Simulation summary

At the HSE06 on r2SCAN geometries level, an O atom (bonded to 2 In, 1 Ga and 1 Zn; 2.74 Å from the defect) at an O vacancy (charge 0; the missing O was bonded to 2 In and 2 Zn; nearest metals In at 1.8 Å, In at 2.2 Å, Zn at 2.5 Å and Zn at 2.6 Å) in low-density a-InGaZnO4 (ρ = 5.24 g/cm³) (remark: such values missed their lab check; a learned potential made the glass) shows a ¹⁷O quadrupole coupling constant (C_Q) of 3.45 MHz.